Task: estimate the r²SCAN result for rhodium platinum arsenide (Rh12Pt2As7) (R-3).
Answer: enthalpy of formation -0.50 eV/atom

Task: estimate the r2SCAN+rVV10 result for K2Th3As3S2 (I4/mmm).
Answer: enthalpy of formation -1.59 eV/atom

Q: What does r2SCAN+D4 give for Ga2SiS2 (P-3m1)?
A: The enthalpy of formation is -0.60 eV/atom.

Task: estimate the r²SCAN result for Ag14RhI3F12 (C2/m).
Answer: enthalpy of formation -0.95 eV/atom